Calculations on Ag2RhCl6 (space group R-3) with rMS-RPBEl yield a density of states within about 0.4 eV of the Fermi level of 0.906 states/eV per atom.

With r2SCAN+D3(BJ), we obtain for BiNiZr (space group No. 51) a density of states within about 0.4 eV of the Fermi level of 0.613 states/eV per atom.

Calculations on the point defect V_Cu^0 in CuPdHf (space group No. 129) (supercell size: 24 atoms) with r2SCAN+D3(BJ)-ATM yield a density of states within about 0.4 eV of the Fermi level of 0.350 states/eV per atom.

With HSE, we obtain for the point defect V_Y^0 (next to 3 Mg, 12 Rh and 1 Y) in Rh8Y3Mg (space group No. 8) (supercell size: 36 atoms) a density of states within about 0.4 eV of the Fermi level of 0.540 states/eV per atom.